compound; method; remark; result
P63mc ZnO(0001)B on Fm-3m Li2O(111), fit 2; r2SCAN+rVV10 with HSE06 band edges; -; "valence band step from Li2O to ZnO -1.14 eV; conduction band step from Li2O to ZnO -5.29 eV"
Hf3Si2 on a GaAs (110) substrate; DFT-r2SCAN; -; interfacial energy γ 0.875 J/m2
rock-salt LiF (100) deposited on cubic SiGe (110); r2SCAN+rVV10 with HSE06 band edges; -; "valence band step from SiGe to LiF -4.45 eV; conduction band step from SiGe to LiF 6.39 eV"
cubic YP (100)/rock-salt CdO (100) stack; r2SCAN+rVV10 with HSE06 band edges; this method failed a lab check: a barrier's change between two metals on one substrate; "φBn -0.684 eV; φBp 1.56 eV"
orthorhombic CaTiO3 (100) on a monoclinic La2Si2O7 (011) substrate, lattice match 2; r2SCAN+rVV10; -; "separation work 0.934 J/m2; shortest film–substrate distance 2.28 Å; interfacial dipole shift 0.482 eV"
orthorhombic CaMnO3 (010) on a cubic SrMnO3 (100) substrate; r2SCAN+rVV10; -; "separation work 2.92 J/m2; shortest film–substrate distance 1.87 Å; interfacial dipole shift 0.152 eV"
cubic VN (100) on a hexagonal SrAg5 (0001) substrate, lattice match 2; r2SCAN+rVV10; -; "separation work 1.42 J/m2; shortest film–substrate distance 2.34 Å; interfacial contact potential 0.0220 eV"
InGaAs (37.5% In)/InGaP (68.75% In) (substrate: In0.25Ga0.75As(001)); HSE06 + SOC; -; "conduction band step from In0.375Ga0.625As to In0.6875Ga0.3125P 0.346 eV; valence band step from In0.6875Ga0.3125P to In0.375Ga0.625As 0.487 eV; computed bandgap of In0.375Ga0.625As 0.770 eV; computed bandgap of In0.6875Ga0.3125P 1.60 eV"